{"formula": "hexagonal MnOs intermetallic", "sg": "No. 194", "xc": "DFT (PBE)", "formation energy per atom [eV atom⁻¹]": 0.06}
{"formula": "cubic FeCsO₂", "xc": "r²SCAN+U", "magnetic moment per atom [μ_B/atom]": 0.00}